- ilmenite-type ZnSnO3 [R-3], Ce on Zn's site: HSE06 (remark: further charges may be stable) ε(2+/1+) − E$_{v}$ 2.39 eV, E$_{c}$ − ε(2+/1+) 0.97 eV
- Ca$_{2}$Ti$_{3}$O$_{8}$ [#12], Co on the Ti site (Co$_\text{Ti}$), position 2a, x/a = 0, y/b = 0, z/c = 0: r²SCAN with HSE06 band edges (remark: further charges may be stable) zero-phonon transition energy for electron capture by the q = 0 defect 2.29 eV, lattice relaxation energy for electron capture by the 0 charge state 0.77 eV, mean phonon energy ħω for electron capture at q = 0 75 meV, lower bound on the Huang–Rhys factor S for electron capture in charge state 0 10.3, classical barrier height E$_{b}$ for radiationless electron capture at defect charge 0 0.75 eV, free-to-bound emission peak (radiative electron capture, initial q = 0) 1.52 eV
- hafnium triselenide(010) [#63], outermost layer 2 Se, subsurface Hf, from the bulk band edges: HSE06 electron affinity 4.86 eV
- AlTaO4 [Pbcn], Tm on Ta's site, in the growth that favours it most: r²SCAN with HSE06 band edges (remark: further charges may be stable) formation energy with the Fermi level at midgap 1.43 eV
- Sr$_{4}$PtZr$_{3}$O$_{12}$(001) [#2], outermost layer Sr$_{2}$O$_{2}$, subsurface 2 O and, on the other side, outermost layer 2 O, subsurface 2 Zr: r²SCAN averaged surface energy E$_{surf}$ 1.23 J/m², average of the principal surface stresses (mean of both faces, tension positive) 1.0 N/m
- La$_{3}$MgO(111) [#221], outermost layer O, subsurface La$_{3}$Mg: r²SCAN+rVV10 E$_{vac}$ − E$_{F}$ 3.41 eV
- ordered Hf$_{0.5}$Zr$_{0.5}$O$_{2}$ [#7], Ga on the Hf site paired with Sc on the Hf site (Ga$_\text{Hf}$–Sc$_\text{Hf}$), long-range-ordered alloy: HSE06 (remark: the host may rearrange around Ga_Hf–Sc_Hf(0)) μ$_{spin}$(q = 0) 0 μ_B
- Ba$_{1.3}$Sr$_{0.7}$CuO$_{3}$ [#71], random solid solution: r²SCAN energy of mixing 15.9 meV atom⁻¹, Ω (regular solution model) 0.209 eV per shared site, net spin moment m$_{s}$ 0.00 Bohr magnetons per atom, density 6.02 g/cm^3, volume expansion relative to Vegard's rule 0.3 %